Calculated properties

[r2SCAN molecular dynamics] clean Si0.5Ge0.5(100)-p(2×2) surface with buckled dimers, one impact of a neutral 35 eV Ar atom, normal incidence, impact parameters 0.80 Å to top-layer Ge and 1.81 Å to Ge at depth 1.5 Å, slab at 0 K, depth measured from the topmost host atom, positive inward (remark: one trajectory, not a mean): substrate kinetic energy E_k at 29.5 fs = 15.58 eV, substrate kinetic energy E_k at 37.5 fs = 16.83 eV, substrate kinetic energy E_k at 60.6 fs = 15.43 eV, substrate kinetic energy E_k at 102.7 fs = 17.26 eV, substrate kinetic energy E_k at 135.7 fs = 11.47 eV, substrate kinetic energy E_k at 182.9 fs = 6.84 eV
[r2SCAN molecular dynamics] Cl-covered monoclinic HfO2(-111) with 2.3 terminal (on-top) and 6.9 bridging Cl per nm², one impact of a neutral 15 eV Ar atom, incident along the normal, aimed at a point 0.1 Å from the highest Hf atom, on a line that passes 0.10 Å from Hf at the top and 1.27 Å from O 1.5 Å below the top, slab at 0 K, depths below the host's highest atom, negative above it (remark: one trajectory, not a mean): substrate kinetic energy E_k at 161.4 fs = 4.23 eV, substrate kinetic energy E_k at 203.4 fs = 3.44 eV
[r2SCAN molecular dynamics] clean Mo(110), one impact of a neutral 25 eV Xe atom, normal incidence, aimed 0.1 Å from the topmost Mo atom, impact parameters 0.10 Å to top-layer Mo and 1.47 Å to Mo lying 2.1 Å below the top, slab temperature 0 K, depth measured from the topmost host atom (negative above it) (remark: the total energy wasn't well conserved; one trajectory, not a mean): substrate kinetic energy E_k at 450.8 fs = 3.37 eV, substrate kinetic energy E_k at 534.8 fs = 4.21 eV
[r2SCAN molecular dynamics] α-cristobalite SiO2(101) with 4.9 single silanols per nm², after adding 2.5 HF per nm², one impact of a neutral 50 eV Ar atom, incident along the normal, aimed at a point 0.1 Å from the highest Si atom, on a line that passes 0.65 Å from F 0.4 Å above the top and 0.10 Å from Si 1.1 Å below the top, slab at 0 K, depths below the host's highest atom, negative above it (remark: the total energy wasn't well conserved; one trajectory, not a mean): substrate kinetic energy E_k at 26.1 fs = 25.65 eV, substrate kinetic energy E_k at 35.7 fs = 28.97 eV, substrate kinetic energy E_k at 63.4 fs = 19.22 eV, substrate kinetic energy E_k at 105.4 fs = 17.38 eV, substrate kinetic energy E_k at 153.4 fs = 16.08 eV, substrate kinetic energy E_k at 186.4 fs = 12.79 eV
[r2SCAN molecular dynamics] single free-standing layer of hexagonal BN, one impact of a neutral 15 eV Ar atom, incident along the normal, aimed at a point 0.1 Å from the middle of the widest gap between the top atoms, on a line that passes 1.35 Å from N at the top and 1.38 Å from B at the top, slab at 0 K, depths below the host's highest atom, negative above it (remark: one trajectory, not a mean): substrate kinetic energy E_k at 1.3 fs = 0.00 eV, substrate kinetic energy E_k at 8.9 fs = 0.00 eV, substrate kinetic energy E_k at 16.6 fs = 0.07 eV, substrate kinetic energy E_k at 26.7 fs = 2.13 eV, substrate kinetic energy E_k at 62.9 fs = 6.15 eV, substrate kinetic energy E_k at 87.6 fs = 8.40 eV
[r2SCAN molecular dynamics] single layer of MoS2, one impact of a neutral 50 eV Ar atom, θ_i = 75° from the normal, impact parameters b_1 = 1.74 Å and b_2 = 1.81 Å (both top-layer S), T_s = 0 K, depth = 0 at the topmost host atom, negative above (remark: one trajectory, not a mean): substrate kinetic energy E_k at 26 fs = 0.01 eV, substrate kinetic energy E_k at 30.2 fs = 0.03 eV, substrate kinetic energy E_k at 44.6 fs = 0.62 eV, substrate kinetic energy E_k at 51.6 fs = 1.37 eV, substrate kinetic energy E_k at 77.8 fs = 2.01 eV, substrate kinetic energy E_k at 99.6 fs = 1.39 eV
[r2SCAN molecular dynamics] restructured bare β-Si3N4(0001) surface, one impact of a neutral 25 eV O atom, incidence along the surface normal, impact parameter 1.78 Å with respect to N at 0.8 Å depth and 0.46 Å with respect to Si at 1.9 Å depth, surface temperature 0 K, depth counted downward from the top host atom (remark: one trajectory, not a mean): substrate kinetic energy E_k at 0.5 fs = 0.00 eV, substrate kinetic energy E_k at 4.1 fs = 0.00 eV, substrate kinetic energy E_k at 7.7 fs = 0.01 eV, substrate kinetic energy E_k at 11.3 fs = 0.09 eV, substrate kinetic energy E_k at 15.6 fs = 2.61 eV, substrate kinetic energy E_k at 16.2 fs = 4.81 eV
[r2SCAN molecular dynamics] single layer of WSe2, one impact of a neutral 25 eV H atom, incidence angle 0°, b = 0.51 Å from the topmost Se and b = 1.48 Å from W 1.7 Å below the top, T_slab = 0 K, depth below the uppermost host atom, negative above (remark: the pseudopotentials make the closest collision's repulsion too low; one trajectory, not a mean): substrate kinetic energy E_k at 0.1 fs = 0.00 eV, substrate kinetic energy E_k at 1 fs = 0.00 eV, substrate kinetic energy E_k at 1.9 fs = 0.00 eV, substrate kinetic energy E_k at 2.9 fs = 0.00 eV, substrate kinetic energy E_k at 4.1 fs = 0.14 eV, substrate kinetic energy E_k at 5.2 fs = 0.49 eV
[r2SCAN molecular dynamics] clean MgO(100), one impact of a neutral 50 eV Ar atom, normal incidence, on a line 0.62 Å from O and 1.48 Å from Mg, both at the top, slab at 0 K, depth measured down from the highest host atom, negative above it (remark: one trajectory, not a mean): substrate kinetic energy E_k at 24.6 fs = 16.58 eV, substrate kinetic energy E_k at 33.9 fs = 20.18 eV, substrate kinetic energy E_k at 88.4 fs = 14.80 eV, substrate kinetic energy E_k at 148.2 fs = 15.03 eV, substrate kinetic energy E_k at 192.1 fs = 13.89 eV, substrate kinetic energy E_k at 264.1 fs = 11.54 eV
[r2SCAN molecular dynamics] bare amorphous Al2O3, one impact of a neutral 35 eV Ar atom, incident along the normal, aimed at a point 0.1 Å from the highest Al atom, on a line that passes 0.10 Å from Al 0.5 Å below the top and 1.69 Å from O at the top, slab at 0 K, depths below the host's highest atom, negative above it (remark: one trajectory, not a mean; a learned potential made the glass): substrate kinetic energy E_k at 71.3 fs = 13.62 eV, substrate kinetic energy E_k at 95.1 fs = 14.85 eV, substrate kinetic energy E_k at 120.7 fs = 11.68 eV, substrate kinetic energy E_k at 162 fs = 13.85 eV, substrate kinetic energy E_k at 203.5 fs = 13.17 eV
[r2SCAN molecular dynamics] Si(100)-(2×1), with one Cl on each dimer atom, one impact of a neutral 25 eV F atom, incident along the normal, aimed at a point 0.1 Å from the highest Si atom, on a line that passes 0.75 Å from Cl 1.9 Å above the top and 0.10 Å from Si at the top, slab at 0 K, depths below the host's highest atom, negative above it (remark: one trajectory, not a mean): substrate kinetic energy E_k at 0.6 fs = 0.00 eV, substrate kinetic energy E_k at 4.5 fs = 0.00 eV, substrate kinetic energy E_k at 8.4 fs = 0.00 eV, substrate kinetic energy E_k at 12.4 fs = 0.05 eV, substrate kinetic energy E_k at 16.3 fs = 2.68 eV, substrate kinetic energy E_k at 17.1 fs = 4.20 eV